Computed values

InGaZnO4 in the amorphous state, In atom (bonded to 5 O; 3.67 Å from the defect) at an O vacancy (charge +2; the missing O was bonded to 1 In, 1 Ga and 1 Zn; nearest metals Ga at 2.3 Å, In at 2.5 Å, Zn at 2.7 Å, Ga at 2.7 Å and Ga at 3.2 Å) / r2SCAN (remark: not checked against measurements; a learned potential made the glass; without the cell's charged background, about 0.2 eV higher per unit of positive charge; with the core hole its sign may differ) / initial-state In 1s binding-energy shift (relative to its element's mean in the defect-free film): 0.43 eV / initial-state In 1s binding-energy shift (relative to the same atom without the defect): 0.32 eV